Computed values

NaFe2(HPO4)(PO4) in #2
functional: r2SCAN+U
spacing between the uppermost valence band and the next one of like spin: 0.00 eV
ΔE to VB top of opposite spin: 0.11 eV

AcCoAsO6 in #5
functional: r2SCAN+U
spacing between the uppermost valence band and the next one of like spin: 0.19 eV

BaCrF5 in #15
functional: r2SCAN+U
spacing between the uppermost valence band and the next one of like spin: 0.12 eV

Ba4LaIr3O12 in #12
functional: r²SCAN
spacing between the uppermost valence band and the next one of like spin: 0.08 eV

FeCl3 in P312
functional: r2SCAN+U+rVV10
spacing between the uppermost valence band and the next one of like spin: 0.00 eV

AgMgUS4 in #74
functional: r²SCAN
spacing between the uppermost valence band and the next one of like spin: 0.00 eV

TlUTe2Cl in P21/m
functional: r2SCAN+rVV10
spacing between the uppermost valence band and the next one of like spin: 0.37 eV

PbMnCl6 in #166
functional: r2SCAN+U+rVV10
spacing between the uppermost valence band and the next one of like spin: 0.05 eV

Sc6ReO12 in R-3
functional: r²SCAN
spacing between the uppermost valence band and the next one of like spin: 2.05 eV

Na3RuCl7 in #8
functional: r2SCAN+rVV10
spacing between the uppermost valence band and the next one of like spin: 0.53 eV

sodium ozonide in #44
functional: r²SCAN
spacing between the uppermost valence band and the next one of like spin: 0.81 eV

nickel orthogermanate in #227
functional: r2SCAN+U
spacing between the uppermost valence band and the next one of like spin: 0.03 eV

InMoO4 in C2/c
functional: r2SCAN+U
spacing between the uppermost valence band and the next one of like spin: 0.00 eV

BaLa4Cr4TiO15 in #15
functional: r2SCAN+U
spacing between the uppermost valence band and the next one of like spin: 0.00 eV

Ni2GeSe4 in #62
functional: r²SCAN
spacing between the uppermost valence band and the next one of like spin: 0.02 eV

Li5OsO5 in C2/m
functional: r²SCAN
spacing between the uppermost valence band and the next one of like spin: 0.05 eV

Mg6NiCrO8 in #123
functional: r2SCAN+U
spacing between the uppermost valence band and the next one of like spin: 1.78 eV

Cu2CrSiS4 in I-42m
functional: r²SCAN
spacing between the uppermost valence band and the next one of like spin: 0.01 eV

Ba5Y8Mn4O21 in #87
functional: r2SCAN+U
spacing between the uppermost valence band and the next one of like spin: 0.00 eV

Cs2NdGdS4 in #164
functional: r2SCAN+rVV10
spacing between the uppermost valence band and the next one of like spin: 0.00 eV

InGeMoO6 in #102
functional: r2SCAN+U
spacing between the uppermost valence band and the next one of like spin: 0.46 eV

Mg3Mn4O7 in Immm
functional: r2SCAN+U
spacing between the uppermost valence band and the next one of like spin: 0.00 eV

Cs4NpPu3Se8 in #166
functional: r2SCAN+rVV10
spacing between the uppermost valence band and the next one of like spin: 0.00 eV

manganic carbonate in #2
functional: r2SCAN+U
spacing between the uppermost valence band and the next one of like spin: 0.04 eV